* rearranged form of amorphous HfO2 with F, then modified (O replaced by 2 F: 1.7 per nm²), recoil ejection of HfF from the surface, kick along the outward normal to the group HfF as a whole, which has 1 Hf-O and 6 Hf-F bonds to the surface and whose Hf lies 1.76 Å below the highest atom, 1.19 nm² cell at 0 K: r2SCAN molecular dynamics (remark: not checked against measurements; it probably comes clear as an ion, and the cost of making it neutral is counted; may be off, as the trajectory didn't conserve energy well; a learned potential made the glass) est. post-escape outward K.E. of HfF5 (recoil energy 16.27 eV) 0.61 eV